Computed values

Compound  Case  Method  CBM depth below vacuum [eV]
B1 LiCl (110) surface  14.3 Å thick film  GGA-PBE  1.6